r2SCAN meta-GGA gives SnGaPtCa in Cmc2₁ a colour CIELAB (L*) of 75, a colour CIELAB (a*) of 3, a colour CIELAB (b*) of -1 and a colour CIELAB (C*) of 3.
r²SCAN+U shifted to the HSE06 gap predicts that Fe₂GaO₅B in Pbam has a calculated onset above band gap of 1.55 eV, an onset of direct absorption at 10 per μm of 5.29 eV, a direct absorption at 589 nm of 0.00 per μm and an efficiency of an ideal solar cell 0.5 μm thick by direct absorption of 1.3 %.
HSE06 hybrid DFT gives ZrI₂Cl in Amm2 a calculated least direct gap of 0.89 eV, a calculated band gap with spin-orbit coupling of 0.74 eV and a calculated least direct gap with spin-orbit coupling of 0.87 eV.
r2SCAN meta-GGA predicts that BaPdAuGa2 in P4/nmm has a resistivity times mean free path along worst axis of 40.2 ×10⁻¹⁶ Ω m².